Calculations on the gas-phase dissociative ionization e⁻ + MgCp2(OH2) → MgCp(OH2)⁺ + Cp + 2 e⁻ with B2GP-PLYP-D3(BJ)//ωB97X-D3(BJ) (remark: not checked against measurements) yield a thermochemical onset at 0 K of 8.37 eV.

With DD-PBE0 on HSE06 geometries, we obtain for Be on Ga's site next to Li on Ga's site in β-Ga2O3 [C2/m] (charge -2, spin 1/2, on the Ga site with 4 O at a mean 1.84 Å and the Ga site with 6 O at a mean 2.00 Å, about C1 symmetry) an integrated spin density summed over all Be sites of -0.01 electrons, an integrated spin density summed over all Ga sites of -0.01 electrons, an integrated spin density summed over all Li sites of 0.00 electrons and an integrated spin density summed over all O sites of 1.02 electrons.

With rev-vdW-DF2, we obtain for the band of the rock of CH3 bonded to N (the 2nd highest in wavenumber of 3 such; one mode per cell) at the reacting site after the step SiMe3(NMe2) → SiMe3* + NMe2* on bare W(110) surface (1.1 nm² cell) (remark: such values missed their lab check in r2SCAN+rVV10; the product may have lower forms) a ν̃_harm of 1092 cm⁻¹.

With harmonic transition-state theory on rev-vdW-DF2, we obtain for the reaction Al(CH2CHCH2)(CH3)2* → Al(CH3)2* + CH2CHCH2* on Al-terminated NiAl(100) (remark: this method missed its lab check on barriers; no saddle was found on the path; further bonds break past the saddle) a log10(kf/s⁻¹) at 200 °C of 12.1, a log10(kf/s⁻¹) at 300 °C of 12.5, a log10(kf/s⁻¹) at 400 °C of 12.8, a log₁₀(k_−1/s⁻¹), reverse step, per site with θ = 1 for each reacting adsorbate, T = 300 °C of 6.7 and a log10 of the probability of reaction per surface impingement from the gas at 300 °C of 0.0.

With r²SCAN, we obtain for a Ga dangling bond (backed by three N) after H addition, near the HfO₂/GaN(0001) interface (0.7 Å into the GaN from interface 1, the Ga face, (0001), of GaN against HfO2) (remark: one site in one model; this method missed its lab check) an equilibrium Ga-H bond length, charge state 0 of 1.553 angstrom, a harmonic wavenumber of the Ga-H stretching vibration for charge state 0 of 1953 cm⁻¹, an anharmonic Ga-H stretch wavenumber, charge state 0 of 1891 cm⁻¹, a harmonic Ga–D stretching frequency, charge state 0 of 1392 cm⁻¹ and an anharmonic Ga–D stretching-mode wavenumber (q = 0) of 1360 cm⁻¹.

Calculations on La on Zr's site next to a vacancy of O in HfZrO4 [Pc] (polar orthorhombic phase, Hf and Zr in alternate (001) planes, charge -3, on the O site with 2 Zr at 2.04 to 2.16 Å and 1 Hf at 2.13 Å) with r²SCAN (remark: such values missed their lab check) yield an O 1s binding energy shift relative to defect-free bulk in the initial-state approximation (single atom 2.4 Å from the defect centre) of -0.56 eV, an O 1s binding energy shift relative to defect-free bulk in the initial-state approximation (single atom 2.6 Å from the defect centre) of -0.53 eV, an initial-state O 1s BE shift vs. pristine bulk (one atom at 2.7 Å from the defect center, lower-valued of 2 distinct environments there) of -0.64 eV, an initial-state chemical shift of the oxygen 1s binding energy, referenced to the perfect lattice, for the atom with the higher value of 2 distinct kinds lying 2.7 Å from the centre of the defect of -0.11 eV, an O 1s binding energy shift relative to defect-free bulk in the initial-state approximation (single atom 2.9 Å from the defect centre) of -0.58 eV and an initial-state chemical shift of the O 1s binding energy with respect to the defect-free host, averaged over 2 atoms located 3.0 Å from the center of the defect of -0.33 eV.

With r2SCAN+rVV10//rev-vdW-DF2, we obtain for the reaction CH3OH* → CH2OH* + H* on Ir(211) precovered with 9.1 CO per nm² (1.09 nm² cell) (remark: the same calculation in rev-vdW-DF2 missed its lab check on clean surfaces' barriers; the layer rearranges into a higher form than its reference, and a lower one may exist) a reverse activation barrier from the separately adsorbed products of 0.72 eV.

Calculations on the decomposition Si₃H₈* → SiH₃SiH₂* + SiH₃* at 0.6 iPr-dad nm⁻² precoverage on Co/Si-terminated CoSi(100) (1.56 nm² cell, iPr-dad: 1,4-diisopropyl-1,4-diazabutadiene) with rev-vdW-DF2 (remark: this method missed its lab check on clean surfaces' barriers; the clean surface's value is doubtful; the clean surface's cell may differ in width) yield a ΔETS relative to the clean surface (gas-phase reference for both) of -0.07 eV.

With rev-vdW-DF2//r2SCAN+rVV10, we obtain for the etch step (*N)SiF3 + ClF3(g) → *N(ClF2) + SiF4(g) (ClF3 breaking the last Si-N back bond; once the site has reacted with 2 HF) on a-Si₃N₄ with coverages of 4.3 nm⁻² for F and 4.3 nm⁻² for NH (at the Si that starts bonded to F at 1.57, F at 1.58, F at 1.58 and N at 1.67 Å, whose 1.67 Å bond breaks, 1.16 nm² cell) (remark: not checked against measurements; its edge-sharing tetrahedra may be unusually reactive; one patch of a glass that a learned potential made; one site of one small amorphous model; the surface is metastable, as it has a lower form) a reaction energy from separated reactants to separated products of -2.04 eV.

Calculations on 2H-stacked MoTe₂ (P63/mmc) in which tantalum substitutes for 2% of the molybdenum atoms (impurity density 2.6×10²⁰ cm⁻³) (bulk layered crystal, periodic array of neutral dopants, at the undoped r2SCAN+rVV10 lattice, no spin-orbit coupling) with LAK on r2SCAN+rVV10 geometries (remark: not checked against measurements; the sampled k-points may miss some valleys) yield a valence band maximum relative to the Fermi level in the undoped crystal with the same hole density and a uniform neutralising background of 0.081 eV.

Calculations on a Hf–Hf defect pair (Hf_Si–Hf_Si) in low quartz (O₂Si) (charge +1, spin 1/2, about C1 symmetry, nucleus: Si with 4 O at 1.61 Å, 4.22 Å from the atom with the most spin) with DD-PBE0 on HSE06 geometries yield an atomic spin population (Voronoi partitioning) of 0.000 electrons.

Calculations on a Cl–As defect pair (Cl_C–As_Si) in 4H-CSi (on the hexagonal site of C and the hexagonal site of Si, net spin 0 μB at charge +2 and 1 μB at charge +1, in a metastable form at charge +2) with DD-r2SCAN (remark: depends on the cell's size; such barriers missed their lab check, and real ones can be far lower) yield a Marcus barrier for hole capture in charge state +1 of 1.29 eV.